First-principles data

gaseous MoF3, name: molybdenum trifluoride; ωB97X-D3(BJ); Mo–F distance (center to ligand) 1.857 Å; θ(F–Mo–F) 120 °
Ga2O3 with an amorphous structure, O atom (neighbours Ga at 1.90 Å (which has 4 O), Ga at 1.93 Å (4 O), Ga at 1.99 Å (4 O); 2.31 Å from the defect) at an O vacancy holding one H (charge +1; as H on metal; the missing O was bonded to 3 Ga; nearest metals Ga at 1.7 Å, Ga at 2.0 Å, Ga at 2.0 Å, Ga at 2.9 Å and Ga at 3.1 Å); LAK on r2SCAN geometries (remark: such values missed their lab check; a learned potential made the glass; the sign means little, as η is near 1); C_Q(¹⁷O) 4.08 MHz; quadrupole asymmetry parameter η 0.98
β-trisilicon tetranitride (space group P63/m), C-H pair (C_N–H_i), q = 0, 3-fold coordinated N site, host N–Si bond lengths 1.73–1.74 Å; r2SCAN; Si Bader charge (one atom, 1.9 Å from the defect center) 3.03 e; q_Bader(Si) averaged over 2 atoms 2.0 Å from the defect center 3.02 e; q_Bader(N) averaged over 2 atoms 2.6 Å from the defect center -2.31 e; q_Bader(N) averaged over 2 atoms 2.7 Å from the defect center -2.31 e; Si Bader charge (one atom, 2.9 Å from the defect center) 3.08 e; q_Bader(N) averaged over 2 atoms 3.0 Å from the defect center -2.32 e
gas-phase dissociative ionization e⁻ + HfF4(OMe2) → HfF4⁺ + Me2O + 2 e⁻; ωB97M-V//ωB97X-D3(BJ) (remark: not checked against measurements); thermodynamic energy threshold E_thr at 0 K 14.96 eV